First-principles data

formula  space group  method  result
Nb4CoNi3Si4  Pm  r²SCAN  density 7.467 g/cm³; mean distance to the nearest neighbour 2.393 Å; lattice constant a 6.213 Å; lattice constant b 3.653 Å; lattice constant c 7.044 Å; β of the conventional cell 90.28 °
Zr3AlTe  Cmcm  GGA-PBEsol  elastic Debye temperature 266.9 K